At the HISS level, missing O atom with H added, near the boundary of amorphous HfO2 on amorphous Al2O3 (depth in a-Al2O3 = 0.1 Å, relative to interface 1) (remark: one site in one model; a metastable level in HSE06; the same calculation in HSE06 missed its lab check) shows an E(0/-1) − EV, with EV of amorphous HfO2 of 5.24 eV. According to DFT-r2SCAN, an O vacancy with added F near the interface of amorphous HfO2 on amorphous SiO2 (5.5 Å into the amorphous SiO2 from interface 1) (remark: one site in one model; a metastable level in HSE06; the same calculation in HSE06 missed its lab check) has an E(+1/0) − EV, with EV of amorphous HfO2 of 3.68 eV and an E(0/-1) − EV, with EV of amorphous HfO2 of 2.94 eV.